r²SCAN on HSE06 geometries predicts that In on Si's site next to interstitial Fe in diamond cubic Si (Fd-3m) (charge 0, spin 3/2, about C2v symmetry, nucleus: In with 4 Si at 2.51 to 2.62 Å and 1 Fe at 2.74 Å, part of the defect, 2.74 Å from the atom with the most spin) has a site spin magnetisation (Voronoi-cell integration) of 0.068 electrons.